Compound; Symmetry; Case; Method; Remark; Result
Cr3GaC2 (chromium gallium carbide); P63/mmc; -; DFT-HSE06; doubtful; enthalpy of formation 0.12 eV atom⁻¹
AcCd2BiO6; R3; -3.6% biaxial strain in the (0001) plane, other dimensions held; DFT-HSE06; -; "mean nearest-neighbor separation 2.125 angstrom; minimum first-shell distance around Ac 2.360 angstrom; distance from Ac to its farthest first-shell neighbor 2.550 angstrom"
Si3C4; C2/m; -; GFN1-xTB (tight binding); -; V/N 10.5 Å3/atom
ordered PbI1.5Br0.5; P-3m1; on the lattice of Ba2I3Br; DFT-HSE06; -; "calculated E_g (direct) 2.209 eV; hole effective mass m_h* harmonically averaged over directions 1.345 m_e"
Zr6GeSb2; P-62c; -; DFT (LDA); -; density of states within about 0.4 eV of the Fermi energy 0.630 states/eV per atom
CaPbTl2Se2Br2; R3m; -; r2SCAN+rVV10; -; hole effective mass m_h* harmonically averaged over directions 0.396 m_e
W2Mo2S2Te5Se; Cm; -1.5% biaxial strain in the (001) plane; CHGNet 0.3.0+D3(BJ) (machine-learned potential); -; V/N 21.7 Å3/atom
intermetallic Fe3Co3PdNi5; Pmm2; -; PET-OMat-S (machine-learned potential); -; softest optical mode frequency at q = 0 (negative if unstable) 102.5 1/cm